the gas-phase reaction AlMe2(CF3) → AlMe2 + CF3 by r2SCAN-D4//PBE0-D3(BJ) (remark: not checked against measurements) → BDE at 298 K 315.5 kJ mol⁻¹
the gas-phase reaction GeCl3(OEt) → GeCl3 + OEt by CCSD(T)//PBE0-D3(BJ) (remark: not checked against measurements) → BDE at 298 K 374.1 kJ mol⁻¹
the gas-phase reaction IrCp(CO)(N2) → IrCp(CO) + N2 by ωB97M-V//PBE0-D3(BJ) (remark: not checked against measurements; a ground state's spin is unsure) → BDE at 298 K 118.3 kJ mol⁻¹, Gibbs free energy change of the reaction at 298 K and 1 bar 72 kJ mol⁻¹, Gibbs free energy change of the reaction at 500 K and 1 bar 40 kJ mol⁻¹, Gibbs free energy change of the reaction at 700 K and 1 bar 9 kJ mol⁻¹
gas-phase reaction Cr(CO)5(thf) → Cr(CO)4(thf) + CO, thf: tetrahydrofuran by r2SCAN-D4//PBE0-D3(BJ) (remark: this method missed its lab check) → BDE at 298 K 148.2 kJ mol⁻¹
gas-phase reaction GeH3(NMe2) → GeH2(NMe2) + H by ωB97M-V//PBE0-D3(BJ) → BDE at 298 K 329.4 kJ mol⁻¹, Gibbs free energy change of the reaction at 298 K and 1 bar 294 kJ mol⁻¹, Gibbs free energy change of the reaction at 500 K and 1 bar 270 kJ mol⁻¹, Gibbs free energy change of the reaction at 700 K and 1 bar 244 kJ mol⁻¹
the gas-phase reaction Ti(NMe2)3(NiPr2) → Ti(NMe2)3 + NiPr2 by ωB97M(2)//PBE0-D3(BJ) (remark: not checked against measurements) → BDE at 298 K 341.5 kJ mol⁻¹
gas-phase reaction Hf(NMe2)4(PMe3) → Hf(NMe2)4 + PMe3 by r2SCAN-D4//PBE0-D3(BJ) (remark: not checked against measurements) → BDE at 298 K 47.9 kJ mol⁻¹
gas-phase reaction ReF → Re + F by PBE0-D3(BJ) (remark: a ground state's spin is unsure) → BDE at 298 K 405.9 kJ mol⁻¹, reaction entropy ΔSr (298 K, 1 bar) 95 J/(mol K)
gas-phase reaction COF2 → CF2 + O by ωB97M(2)//PBE0-D3(BJ) (remark: not checked against measurements) → BDE at 298 K 658.9 kJ mol⁻¹
gas-phase reaction NbI4 → NbI3 + I by CCSD(T)//PBE0-D3(BJ) (remark: not checked against measurements) → BDE at 298 K 273.2 kJ mol⁻¹
gas-phase reaction SiF4(C2H4) → SiF4 + C2H4 by CCSD(T)//PBE0-D3(BJ) (remark: not checked against measurements; a ligand is only loosely held) → BDE at 298 K 3.9 kJ mol⁻¹
the gas-phase reaction Mo(NtBu)2(NH2)2 → Mo(NtBu)2(NH2) + NH2 by CCSD(T)//PBE0-D3(BJ) (remark: not checked against measurements) → BDE at 298 K 348.9 kJ mol⁻¹